At the PBEsol level, AlB5N6 (No. 156) (P = 3 GPa) shows a calculated energy band gap of 3.00 eV.
At the r2SCAN level, zinc tantalate (ZnTa2O6) (No. 136) (remark: doubtful) shows a conduction-band effective mass of 1.44 mₑ.